{"compound": "LiAg₃", "space_group": "Imm2, no. 44", "method": "PBE", "average distance between Ag and its 12 nearest neighbours [Å]": 2.900}